{"compound": "In2SnS", "space_group": "I-42d", "system": "(110) surface", "method": "r²SCAN+rVV10", "surface energy [J/m²]": 0.5}
{"compound": "calcium gallate(010)", "space_group": "Pna2₁, no. 33", "method": "DFT (r2SCAN)", "surface energy [J/m²]": 1.1}